Within r²SCAN+rVV10, tetragonal sodium zinc antimonide (NaZnSb) [P4/nmm] is found to have a spectrally averaged (400–700 nm) volume-normalised absorption of a small nanosphere in water of 5.1 μm² per μm³.
trigonal NaBa$_2$Au$_3$ [P-3m1] was studied in r²SCAN, where its theoretical density equals 8.32 g/cc, its formation energy with respect to competing phases equals 38 meV per atom, its E$_{coh}$ equals 3.20 eV atom⁻¹ and its total density of states (TDOS) at E$_F$ equals 0.65 per eV per atom.
Within HSE, rhombohedral AlGeTe [R-3m] is found to have a calculated minimum direct energy gap of 1.13 eV.
rhombohedral Yb$_2$P [R-3m] was studied in r²SCAN, where its V/N equals 29.8 Å3/atom.
Within HSE, orthorhombic K$_3$Ag$_2$Cl$_5$ [Imm2] is found to have a calculated E$_g$ of 4.10 eV.
LiZn4P3 [R3m] was studied in LAK, where its ΔH$_f$ equals -0.43 eV atom⁻¹.
Within the Bethe-Salpeter equation (on r²SCAN's bands), S3O8 [P1] (gap: G0W0) is found to have an E$_b$^BSE (lowest singlet exciton) of 3.100 eV, a first bright exciton energy above S$_1$ of 0.000 meV, a splitting between the lowest singlet and the first non-dark singlet of 0.000 meV, a total oscillator strength of the lowest bright exciton of 0.40 per nm³, an oscillator strength of the first bright exciton along its strongest polarization direction of 1.2 per nm³ and an exciton singlet–triplet splitting of 1112.7 meV.
Within r²SCAN's bands fitted to HSE06's (with spin-orbit coupling), tetragonal CuZn$_2$GaS$_4$ [I-4] (temperature: 300, bands: hse06, carriers: holes, doping: 19) is found to have an electronic band gap used (HSE06 hybrid functional, spin-orbit effects included) of 2.46 eV.
trigonal BaAlSn [P3m1] was studied in r²SCAN, where its theoretical density equals 4.81 g/cc, its formation energy with respect to competing phases equals 14 meV per atom, its E$_{coh}$ equals 3.53 eV atom⁻¹ and its total density of states (TDOS) at E$_F$ equals 0.44 per eV per atom.
monoclinic Rb$_3$GaO$_3$ [C2/m] was studied in HSE, where its calculated minimum direct energy gap equals 4.03 eV, its theoretical density equals 4.37 g/cc and its formation energy with respect to competing phases equals -25 meV per atom.
orthorhombic CsBeI$_3$ [Immm] was studied in r²SCAN+rVV10, where its V/N equals 39.8 Å3/atom.
SrCu2Si [R-3m] was studied in r²SCAN, where its r2SCAN square-wire resistivity ρ (w = 8 nm, T = 300 K) equals 21.5 micro-ohm cm.
rhombohedral Ba$_5$Zr$_3$Ti$_2$O$_{15}$ [R-3m] was studied in r²SCAN, where its magnetic moment per atom equals 0.00 μ_B/atom.
triclinic disodium ditungstate (Na$_2$W$_2$O$_7$) [P-1] (gap: G0W0) was studied in G0W0@r²SCAN, where its minimum vertical gap from one-shot GW before the excitonic correction equals 6.15 eV.
Within r²SCAN+rVV10, KB3O5 [Cm] is found to have a static dielectric constant of 4.3.
Within HSE, trigonal Cs$_2$LiBiBr$_6$ [P-3m1] is found to have a calculated E$_g$ of 4.03 eV.
SrIn [Pm-3m] was studied in GGA-PBEsol, where its theoretical density equals 5.25 g/cc and its total density of states (TDOS) at E$_F$ equals 0.55 per eV per atom.
monoclinic Cs$_2$MgH$_4$ [C2/m] was studied in r²SCAN, where its magnetic moment per atom equals 0.00 μ_B/atom.
Within r²SCAN+rVV10, tetragonal Ba$_3$Zr$_2$Se$_3$S$_4$ [I4/mmm] (remark: without LO-TO splitting) is found to have a highest-frequency Γ mode without LO–TO splitting of 340 cm-1.
trigonal BaCa$_2$Cl$_6$ [P-31m] was studied in r²SCAN+rVV10, where its frequency of the highest optical mode at q = 0 neglecting LO–TO splitting equals 254 cm-1, its phonon frequency ω of the strongest Raman-active mode with 120 < ω < 400 cm⁻¹ equals 254 cm-1, its differential Raman cross-section per unit volume of the most intense peak between 120 and 400 cm⁻¹ equals 20.7 10⁻⁹ per cm and steradian, its total Raman scattering efficiency in the 120–400 cm⁻¹ range (excluding LO modes) equals 59.3 10⁻⁹ per cm and steradian and its Raman area ratio A$_{peak}$/A$_{total}$ (strongest peak within 120–400 cm⁻¹ over full spectrum) equals 25 %.
RbScBr3 [P63/mmc] was studied in r²SCAN+rVV10, from the optical spectrum, where its intraband plasma frequency equals 2.02 eV.
Within phonons alone in PBEsol, at 300 K, rhombohedral Ba$_3$Hg$_4$Te [R-3m] is found to have an electronic mean free path ℓ at T = 300 K of 2.5 nm.
Within r²SCAN, orthorhombic LiCa$_2$Pd$_2$ [Immm] is found to have a calculated E$_g$ of 0.00 eV.
ZnB28N28 [P321] was studied in r²SCAN+D4, where its V/N equals 10.9 Å3/atom.
RbCaSb [P4/nmm] (gap: HSE06) was studied in the Bethe-Salpeter equation (on r²SCAN's bands), where its E$_b$^BSE (lowest singlet exciton) equals 0.439 eV, its first bright exciton energy above S$_1$ equals 143 meV, its splitting between the lowest singlet and the first non-dark singlet equals 143 meV, its total oscillator strength of the lowest bright exciton equals 0.39 per nm³, its oscillator strength of the first bright exciton along its strongest polarization direction equals 1.2 per nm³ and its exciton singlet–triplet splitting equals 80.7 meV.
hexagonal CaAlGe [P-6m2] was studied in r²SCAN, where its magnetic moment per atom equals 0.00 μ_B/atom.
Within r²SCAN, monoclinic BaP$_2$TeO$_8$ [C2/m] is found to have a calculated E$_g$ of 3.42 eV.
rock-salt radium selenide was studied in r²SCAN+rVV10, where its V/N equals 39.4 Å3/atom.
hexagonal NaYPd$_2$As$_2$ [P6$_3$/mmc] was studied in r²SCAN, where its theoretical density equals 6.37 g/cc, its formation energy with respect to competing phases equals 59 meV per atom, its E$_{coh}$ equals 4.07 eV atom⁻¹ and its total density of states (TDOS) at E$_F$ equals 0.48 per eV per atom.
monoclinic In$_3$AsTe$_3$ [Pm] was studied in HSE, where its V/N equals 34.2 Å3/atom.
Within rev-vdW-DF2, orthorhombic Rb$_2$K$_2$H$_3$(OH) [Fmm2] is found to have a ΔH$_f$ of -0.62 eV atom⁻¹.
Within HSE, hexagonal ordered Ba$_{0.5}$Sr$_{0.5}$O [P6$_3$/mmc] is found to have a calculated E$_g$ of 4.28 eV.